DFT results

## orthorhombic Mg3ZnF8 [#71]
DFT-PBEsol results
electron effective mass: 0.52 m0

## monoclinic Bi5SbSeTe8 [#8], free-standing 2D crystal, 2 monolayers
PBE+D3(BJ) results
conduction band minimum below the vacuum level: 4.49 eV

## α-CsSO2F [Pnma], (010) surface, 6.3 Å film
DFT-PBEsol results
conduction band minimum below the vacuum level: 1.96 eV

## monoclinic Pb5S2Se3 [#12], (110) face, thickness t = 12.3 Å
PET-OMAD-S (machine-learned potential) results
surface energy: 0.42 J/m2

## β-GaS, Hg_{Ga}, x_Hg = 25%
PBEsol+D3(BJ) results
remark: doubtful
total magnetic moment per cell: 0.165 Bohr magnetons
maximum atom-resolved spin moment: 0.091 Bohr magnetons

## tetragonal CaBeZnGe2 [#129], (100) face, thickness t = 8.1 Å
DFT (LDA) results
D(E) averaged from about 0.2 eV below to about 0.2 eV above EF: 0.260 states/eV per atom

## 1T-PtSe2, free-standing 2D crystal, 2 monolayers
PBE+D3(BJ) results
cleaving energy: 0.70 J/m2

## AuTl2 [I4/mcm], (101) surface, 4.5 Å film
optB88-vdW results
remark: doubtful: it includes the strain energy of another functional's geometry
surface energy: 0.57 J/m2

## HfVZn6 [P4/mmm]
DFT-r2SCAN results
average volume per atom: 14.7 Å³/atom

## orthorhombic Ni3Sn [#59]
DFT-PBEsol results
D(E) averaged from about 0.4 eV below to about 0.4 eV above EF: 0.790 states/eV per atom

## orthorhombic MnCoPd2 [#47]
DFT-PBE results
magnetic moment per atom: 1.60 μB/atom

## orthorhombic TaNbO5 [#26]
DFT-PBEsol results
ρ: 4.848 g cm⁻³
mean distance to the closest neighbouring atom: 1.855 angstrom
a-axis length: 3.559 angstrom
cell length b: 5.681 angstrom
length of lattice vector c: 11.99 angstrom
average bond length from Ta to its 5 closest atoms: 1.926 angstrom